Crystal	System	Functional	Remark	Molecular adsorption energy (negative if bound) [eV]
noncrystalline SiO2 having OH at an areal density of 4.1 per nm², plus the surface species produced by O-H* + Ru(PhEt)(Et-chd) → O-Ru(PhEt)(Et-chd·H)*	H2 adsorbed, 1.45 nm² periodic slab model	r2SCAN+rVV10	not checked against measurements; one patch of a glass that a learned potential made; the precursor's own reaction is doubtful; the slab has a lower form	-0.07
amorphous Al2O3 surface with an OH density of 7.2 nm⁻²	MoCl5 adsorbed on a full inhibitor layer of CF3COOH (bound by CF3COOH + OH* → C2O2F3* + H2O; 3.6 per nm²), 1.11 nm² periodic slab model	r2SCAN+rVV10	not checked against measurements; includes a rearrangement of the surface; one patch of a glass that a learned potential made; the slab has a lower form	-0.87
amorphous Si3N4 with 4.3 NH2 and 4.3 NH per nm²	butylamine adsorbed, 1.16 nm² cell	ωB97M-V//r2SCAN+rVV10	not checked against measurements; one patch of a glass that a learned potential made; the slab has a lower form	-0.92
W (110), bare	MoCl5 adsorbed on a full inhibitor layer of aniline (bound by aniline → C6H6N* + ½ H2; 2.0 per nm²), 1.48 nm² periodic slab model	r2SCAN+rVV10	not checked against measurements	-4.12